First-principles data

At the DFT (PBE) level, LaGaSc2O6 [R3] shows an a of 5.478 angstrom, a c of 14.23 angstrom, a crystallographic density Dx of 5.314 g/cm3, a mean nearest-neighbour distance of 2.066 angstrom, a minimum first-shell distance around Sc of 2.061 angstrom and a longest Sc–neighbour distance in the first coordination sphere of 2.187 angstrom.
At the DFT (r2SCAN) level, PbSc2B2O7 [#155] shows an a of 5.173 angstrom, a c of 26.15 angstrom, a crystallographic density Dx of 3.541 g/cm3, a mean nearest-neighbour distance of 1.608 angstrom, a minimum first-shell distance around Pb of 2.589 angstrom and a longest Pb–neighbour distance in the first coordination sphere of 2.589 angstrom.
According to DFT (PBE), Sr2HfRuO6 [#123] has an a of 4.059 angstrom, a c of 8.108 angstrom, a crystallographic density Dx of 6.846 g/cm3 and a mean nearest-neighbour distance of 2.174 angstrom.
At the PBE+U level, LaCo7O12 [#204] shows an a of 7.219 angstrom.